First-principles data

[evGW0@PBEsol] α-gallium oxide: calculated minimum direct energy gap = 5.043 eV [measured: smallest direct gap 5.3 eV (α (corundum))]
[HISS] magnesium selenide in R3m, +3% uniaxial strain along [1-100], other dimensions held: calculated minimum direct energy gap = 3.891 eV [measured: unstrained MgSe (zinc blende, F-43m): band gap 4.05 eV (300 K)]
[HSE06 hybrid DFT] ordered PbS0.25Se0.5Te0.25 in R3m, +1.5% biaxial strain in the (11-20) plane: calculated minimum direct energy gap = 1.057 eV, ΔE vs. the undeformed cell = 2.903 meV/atom, average in-plane stress (σxx + σyy)/2 (tensile > 0) = 0.947 GPa
[RS-DDH] ordered Cd0.25Zn0.75Te in R3m: calculated minimum direct energy gap = 1.747 eV
[HSE06 hybrid DFT] CsNaLiTaS4 in I-4, at 2 GPa: calculated minimum direct energy gap = 3.613 eV
[HSE06+D3(BJ)] ordered In0.375Ga0.625Se0.625S0.375 in P3m1, at 2 GPa: calculated minimum direct energy gap = 1.665 eV
[HSE12s] PbSi2Ge2 in Cm (remark: doubtful): calculated minimum direct energy gap = 0.395 eV
[HSE06 hybrid DFT] ordered AlP0.25Sb0.75 in Amm2: calculated minimum direct energy gap = 0.999 eV
[mBJ] ordered CsK0.5Rb0.5AuP in Pm: calculated minimum direct energy gap = 1.490 eV
[HLE16] PbS in P21/m, at 3 GPa: calculated minimum direct energy gap = 1.558 eV [measured: PbS (rocksalt, Fm-3m) at ambient pressure: smallest direct gap 0.41 eV (300 K)]
[DD-r²SCANH] tI16-B2CO: calculated minimum direct energy gap = 5.737 eV
[DFT (PBEsol)] ordered Mg0.5Cd0.25Zn0.25O in I-42m, +1.6% biaxial strain in the (001) plane: calculated minimum direct energy gap = 1.358 eV
[r2SCAN meta-GGA] AlScCs2Te4 in C2, +3% biaxial strain in the (001) plane: calculated minimum direct energy gap = 2.322 eV
[QSGW] zinc silicon nitride in R3m: calculated minimum direct energy gap = 2.981 eV
[HISS] ordered In0.8Al0.2P0.4Sb0.6 in R3m: calculated minimum direct energy gap = 0.393 eV, hole effective mass mh* harmonically averaged over directions = 0.149 mₑ
[vdW-DF-cx] AlAsO4 in Cmmm: calculated minimum direct energy gap = 1.383 eV